lakargiite (CaZrO3) by derived from HSE06, and from the study of self-trapping (r2SCAN, with the carrier's self-interaction removed), with any spin-orbit correction -> calculated band gap (including any spin-orbit correction) minus the self-trapped electron level depth 4.85 eV
triclinic KH2PO4 in P-1 by HSE -> calculated direct gap Eg^dir 7.26 eV [lab value: KH2PO4 (I-42d): band gap = 7.0 eV (298 K)]
tetragonal BePbP2 in I-42d by DD-r2SCANH with spin-orbit coupling -> difference between the lowest direct and fundamental band gaps (E_dir − Eg) in DD-r2SCANH 0.15 eV
(001)-oriented orthorhombic Sc3MnC4 surface in Immm by the study of adsorption in BEEF-vdW (on RPBE's structures) -> BEEF-vdW ensemble uncertainty in the H adsorption energy 0.10 eV, BEEF-vdW ensemble uncertainty in the N adsorption energy 0.12 eV, σ_BEEF-vdW(ΔE_ads(H) − ΔE_ads(N)) 0.14 eV